Within ωB97M-V//ωB97X-D3(BJ), gaseous AlMe3(NCMe) (name: (acetonitrile)trimethylaluminium) is found to have a N 2p character of the excess-electron orbital in the relaxed anion of 36 %, a C 2p character of the excess-electron orbital in the relaxed anion of 36 %, a C 2s character of the excess-electron orbital in the relaxed anion of 12 %, a H 1s character of the excess-electron orbital in the relaxed anion of 5 %, a contribution from outside the free atoms' occupied shells to the extra electron's orbital in the optimised anion of 8 % and an rms radius of the added electron's orbital at the anion equilibrium geometry of 1.9 angstrom.

gaseous NHMe (name: methylaminyl radical) was studied in ωB97M-V//ωB97X-D3(BJ), where its N 2p character of the excess-electron orbital in the relaxed anion equals 86 %, its H 1s character of the excess-electron orbital in the relaxed anion equals 11 % and its rms radius of the added electron's orbital at the anion equilibrium geometry equals 1.4 angstrom.

Within ωB97M-V//ωB97X-D3(BJ), gaseous pyrazine (remark: more diffuse functions might bind the anion more; the ion is at best metastable) is found to have a N 2p character of the excess-electron orbital in the relaxed anion of 60 %, a C 2p character of the excess-electron orbital in the relaxed anion of 36 % and an rms radius of the added electron's orbital at the anion equilibrium geometry of 1.9 angstrom.

gaseous Rh(CO)3(NO) (name: tricarbonyl(nitrosyl)rhodium) was studied in ωB97M-V//ωB97X-D3(BJ), where its N 2p character of the excess-electron orbital in the relaxed anion equals 42 %, its O 2p character of the excess-electron orbital in the relaxed anion equals 29 %, its Rh 4d character of the excess-electron orbital in the relaxed anion equals 13 %, its C 2p character of the excess-electron orbital in the relaxed anion equals 9 % and its rms radius of the added electron's orbital at the anion equilibrium geometry equals 1.9 angstrom.

gaseous Cu(NMe2)2 (name: bis(dimethylamido)copper) was studied in ωB97M-V//ωB97X-D3(BJ), where its N 2p character of the excess-electron orbital in the relaxed anion equals 60 %, its Cu 3d character of the excess-electron orbital in the relaxed anion equals 22 %, its H 1s character of the excess-electron orbital in the relaxed anion equals 15 % and its rms radius of the added electron's orbital at the anion equilibrium geometry equals 1.7 angstrom.

Within ωB97M-V//ωB97X-D3(BJ), gaseous GeCl2(NMe2) (name: dichloro(dimethylamido)germanium) is found to have a N 2p character of the excess-electron orbital in the relaxed anion of 62 %, a H 1s character of the excess-electron orbital in the relaxed anion of 15 %, a Ge 4p character of the excess-electron orbital in the relaxed anion of 9 %, a Cl 3p character of the excess-electron orbital in the relaxed anion of 7 % and an rms radius of the added electron's orbital at the anion equilibrium geometry of 1.8 angstrom.